Compound; Symmetry; Method; Remark; Energy of mixing from YLuO3 and YAlO3 in the P3m1 structure [meV/atom]
trigonal Y3LuAl2O9; P31m, trigonal; MACE-MPA-0 (machine-learned potential); doubtful: the cell and its end members may not have kept one structure; -56.67
trigonal Y3Lu2AlO9; P31m, trigonal; GGA-PBE; doubtful: the cell and its end members may not have kept one structure; -62.76